compound  symmetry  case  functional  result
BaPtGa₃  #107  -  r2SCAN+D3(BJ)+SOC  electronic DOS in a window of about ±0.2 eV centered on the Fermi energy 0.461 states/eV per atom
CoNi2Ga6  P-3m1  neutral Ni vacancy, 36-atom cell  r2SCAN+rVV10  electronic DOS in a window of about ±0.4 eV centered on the Fermi energy 0.481 states/eV per atom
CaI₂  #166  2D slab, 1-layer-thick film  PBEsol+D3(BJ)  ionisation energy 6.69 eV
Sc₄C₂Bi  #166  Cd_Bi, 1 out of 4  DFT-PBEsol  electronic DOS in a window of about ±0.4 eV centered on the Fermi energy 0.651 states/eV per atom